DFT results

Within r2SCAN+rVV10, P21/c HfO2 with 6.25% of the cations replaced by Ca and 6.25% by W (zero pressure, one Hf28Ca2W2O64 SQS) is found to have an effective coordination number of Ca of 6.7, an average bond length of Ca of 2.277 angstrom, an effective coordination number of Hf of 6.6, an average bond length of Hf of 2.123 angstrom, an effective coordination number of W of 6.3 and an average bond length of W of 1.972 angstrom.
calcium and tungsten co-doped ZrO2, antipolar orthorhombic phase (Pbca), at 3.12% and 3.12% of cation sites, respectively (zero pressure, one Zr30CaWO64 SQS) was studied in r2SCAN+rVV10, where its effective coordination number of Ca equals 6.8, its average bond length of Ca equals 2.308 angstrom, its effective coordination number of Zr equals 6.8, its average bond length of Zr equals 2.147 angstrom, its effective coordination number of W equals 6.6 and its average bond length of W equals 1.982 angstrom.
Within r2SCAN+rVV10, a SrTiO3/CaTiO3 superlattice (perovskite structure, (001) orientation) (1 and 3 cation planes in turn, stress-free, space group Pmc21) (remark: not checked against measurements) is found to have an effective coordination number of Ca of 8, a largest Ca displacement magnitude u_max from ideal positions of 0.26 angstrom, an average Ti bond length of 1.950 angstrom, a shortest Ti bond length of 1.894 angstrom, an effective coordination number of Ti of 5.9 and a largest Ti displacement magnitude u_max from ideal positions of 0.08 angstrom.